At the HSE06 ΔSCF on r2SCAN+rVV10 geometries level, a surface Ga atom (bonded to 4 O, and to S of the adsorbate; 1.7 Å below the adsorbate-free surface's top heavy atom) beside intact adsorbed H2S on bare amorphous InGaZnO4 (coverage 0.86 per nm²) (remark: its lab check passed, but had no case like this; one small patch, and a learned potential made the glass; at best metastable, as a reacted form is lower) shows a Ga 2p3/2 core-level shift with respect to the substrate line of -0.16 eV.